Computed values

Within r²SCAN, LuTiNbO₆ [No. 143] is found to have a high-frequency relative permittivity of 4.86, a lowest zone-center optical phonon frequency of 115 cm⁻¹ and a maximum phonon frequency ω_max at Γ (with NAC) of 780 cm⁻¹.
Within r²SCAN, ordered Na₂.₅Li₀.₅AlF₆ [No. 146] is found to have a high-frequency relative permittivity of 1.85, a minimum optical vibrational frequency of 65 cm⁻¹, a maximum phonon frequency ω_max at Γ (with NAC) of 688 cm⁻¹ and a Pekar factor 1/ε∞ − 1/ε_0 of 0.423.
Within r²SCAN, InPS₄ [No. 82] is found to have a high-frequency relative permittivity of 5.32.
BaGa₂SnSe₆ [No. 1] was studied in r²SCAN, where its high-frequency relative permittivity equals 6.42, its lowest zone-center optical phonon frequency equals 39 cm⁻¹ and its maximum phonon frequency ω_max at Γ (with NAC) equals 277 cm⁻¹.
Within r²SCAN, TlSbO₃ [No. 163] is found to have a high-frequency relative permittivity of 3.97, a minimum optical vibrational frequency of 18 cm⁻¹ and a maximum phonon frequency ω_max at Γ (with NAC) of 660 cm⁻¹.
Within r²SCAN, SrLa2O4 [Pnma] is found to have a high-frequency relative permittivity of 4.18, a lowest zone-center optical phonon frequency of 51 cm⁻¹, a maximum phonon frequency ω_max at Γ (with NAC) of 568 cm⁻¹ and an average frequency ω_avg of the polar lattice vibrations of 121 cm⁻¹.
Measurements on V2O5 (Pmmn) find an electronic permittivity of 4. V₂O₅ [No. 33] was studied in r²SCAN, where its high-frequency relative permittivity equals 5.30, its lowest zone-center optical phonon frequency equals 46 cm⁻¹, its maximum phonon frequency ω_max at Γ (with NAC) equals 1047 cm⁻¹ and its average frequency ω_avg of the polar lattice vibrations equals 134 cm⁻¹.
InHfNbN₄ [No. 46] was studied in r²SCAN, where its high-frequency relative permittivity equals 8.53, its lowest zone-center optical phonon frequency equals 49 cm⁻¹, its maximum phonon frequency ω_max at Γ (with NAC) equals 791 cm⁻¹ and its average frequency ω_avg of the polar lattice vibrations equals 179 cm⁻¹.
AgGaI₄ [No. 82] was studied in r²SCAN, where its high-frequency relative permittivity equals 4.32.
Within r²SCAN, LiH₂PO₄ [No. 9] is found to have a high-frequency relative permittivity of 2.31, a lowest zone-center optical phonon frequency of 110 cm⁻¹ and a maximum phonon frequency ω_max at Γ (with NAC) of 3575 cm⁻¹.
LiTaWO₆ [No. 102] was studied in r²SCAN, where its high-frequency relative permittivity equals 5.49, its lowest zone-center optical phonon frequency equals -71 cm⁻¹ and its maximum phonon frequency ω_max at Γ (with NAC) equals 944 cm⁻¹.
CaLuReO₆ [No. 3] was studied in r²SCAN, where its high-frequency relative permittivity equals 3.36, its lowest zone-center optical phonon frequency equals 20 cm⁻¹ and its maximum phonon frequency ω_max at Γ (with NAC) equals 1014 cm⁻¹.
Ba₂HfS₄ [No. 139] was studied in r²SCAN, where its high-frequency relative permittivity equals 6.15.
Within r²SCAN, CsNaHfF₆ [No. 186] is found to have a high-frequency relative permittivity of 1.94.
Within r²SCAN, NaUO₂(BO₃) [No. 8] is found to have a high-frequency relative permittivity of 3.55.
Within r²SCAN, BaAg₂O₄ [No. 88] is found to have a high-frequency relative permittivity of 7.00, a lowest zone-center optical phonon frequency of 102 cm⁻¹ and a maximum phonon frequency ω_max at Γ (with NAC) of 635 cm⁻¹.
Within r²SCAN, Na₃VS₄ [No. 217] is found to have a high-frequency relative permittivity of 5.36, a minimum optical vibrational frequency of 74 cm⁻¹, a maximum phonon frequency ω_max at Γ (with NAC) of 494 cm⁻¹ and a Na vibrational wavenumber (in phase with its own images) of 142 cm⁻¹.
Within r²SCAN, ZnGaON [No. 31] is found to have a high-frequency relative permittivity of 4.81.
Within r²SCAN, Sr₂IrNbO₆ [No. 87] is found to have a high-frequency relative permittivity of 6.63.
Within r²SCAN, KClO2 [Cmcm] is found to have a high-frequency relative permittivity of 2.50, a lowest zone-center optical phonon frequency of -31 cm⁻¹ and a maximum phonon frequency ω_max at Γ (with NAC) of 894 cm⁻¹.
Within r²SCAN, RbAlO₂ [No. 227] is found to have a high-frequency relative permittivity of 2.66, a lowest zone-center optical phonon frequency of -130 cm⁻¹ and a maximum phonon frequency ω_max at Γ (with NAC) of 991 cm⁻¹.
Sc2(CN2)3 [C2/m] was studied in r²SCAN, where its high-frequency relative permittivity equals 4.29, its lowest zone-center optical phonon frequency equals 142 cm⁻¹ and its maximum phonon frequency ω_max at Γ (with NAC) equals 2268 cm⁻¹.
Within r²SCAN, KI₃O₈ [No. 113] is found to have a high-frequency relative permittivity of 3.25, a lowest zone-center optical phonon frequency of 4 cm⁻¹, a maximum phonon frequency ω_max at Γ (with NAC) of 866 cm⁻¹ and an average frequency ω_avg of the polar lattice vibrations of 30 cm⁻¹.
Within HSE, albite (NaAlSi₃O₈) is found to have a high-frequency relative permittivity of 2.28, a lowest zone-center optical phonon frequency of 60 cm⁻¹ and a maximum phonon frequency ω_max at Γ (with NAC) of 1233 cm⁻¹.